First-principles data

With PBEsol, we obtain for BaPb3S4 (barium lead sulfide) (space group P4/mmm) (remark: doubtful: the cell is unstable against strain in DFT) a bulk modulus of 55 GPa. With PBEsol, we obtain for In2Ga2SnO8 (indium gallium tin oxide) (space group C2/m) (remark: doubtful) a hole mass (harmonic mean over directions) of 0.725 m_e. Calculations on Pt5NiSb (platinum nickel antimonide) (space group P4/mmm) with PBEsol yield an energy of formation of -0.13 eV/atom. With BEEF-vdW, we obtain for the Fe-Co-In compound Fe5Co6In (space group Immm) ((001) in-plane biaxial strain of -0.8%) a net moment of 1.94 μB/atom. Calculations on the Ti-Pd compound TiPd2 (space group I4/mmm) (under an applied pressure of 15 GPa) with AM05 yield a volume of 13.9 Å³/atom. Calculations on ZnAg2Ba2O2Se2 (space group I4/mmm) with SevenNet-0+D3(BJ) (machine-learned potential) yield a volume of 19.9 Å³/atom. With HSE06, we obtain for AcLaTl2Te3Se (space group Pm) a calculated band gap of 1.80 eV. Calculations on V4Cd5O12 (vanadium cadmium oxide) (space group C2/c) with PBEsol+SOC yield a calculated band gap of 0.00 eV.